PBEsol predicts that a potassium substitutional on strontium (K_Sr) in tetragonal PdCoSr₂N in P4/mmm, #123 (1-in-12 replacement) has a mean density of states in a window of roughly ±0.4 eV centred on E_F of 0.468 states/eV per atom. WC predicts that elpasolite TiNaRb₂F₆ has a mean density of states in a window of roughly ±0.4 eV centred on E_F of 0.419 states/eV per atom, a spin polarization near E_F of 99.90 % and a maximum atom-resolved spin moment of 0.892 μB. r²SCAN predicts that LaFeIn5 in P4/mmm (remark: not the ground state) has a mean density of states in a window of roughly ±0.4 eV centred on E_F of 0.535 states/eV per atom, a spin polarization near E_F of -19.21 % and a maximum atom-resolved spin moment of 2.544 μB. vdW-DF-cx predicts that Cr3Si-type PtTi₃ has a mean density of states in a window of roughly ±0.4 eV centred on E_F of 1.257 states/eV per atom. r²SCAN-L gives neutral interstitial indium (Inᵢ) in tetragonal InIr₄Se₈ in I4̄m2, #119 (26 atoms/cell) a mean density of states in a window of roughly ±0.4 eV centred on E_F of 0.150 states/eV per atom. MS0 gives trigonal Zn₃Cu₂Pt in P3̄m1, #164 (remark: doubtful) a mean density of states in a window of roughly ±0.4 eV centred on E_F of 0.283 states/eV per atom. rVV10 predicts that HfTaTi2Se8 in Cm has a mean density of states in a window of roughly ±0.4 eV centred on E_F of 0.435 states/eV per atom. r²SCAN predicts that trigonal Al₁₀MoW in P312, #149 has a mean density of states in a window of roughly ±0.4 eV centred on E_F of 0.177 states/eV per atom.